Formula, Space group, Case, Method, Remark, Result
Ir, Fm-3m, "stretched equally in all directions within (111), thickness unconstrained", DFT-PBEsol, past the first instability in r2SCAN, mean in-plane true stress (at 8% biaxial strain) 41.0 GPa; mean in-plane true stress (at 10% biaxial strain) 44.7 GPa; mean in-plane true stress (at 12% biaxial strain) 46.5 GPa; mean in-plane true stress (at 13% biaxial strain) 46.6 GPa; mean in-plane true stress (at 14% biaxial strain) 46.5 GPa; mean in-plane true stress (at 16% biaxial strain) 44.7 GPa
Si3N4, P6_3/m, "structure type: β-Si3N4, biaxial loading, εxx = εyy > 0, σzz = 0, z ⊥ (11-20)", RPBE, past the first instability in r2SCAN, mean in-plane true stress (at 18% biaxial strain) 44.9 GPa; mean in-plane true stress (at 20% biaxial strain) 46.0 GPa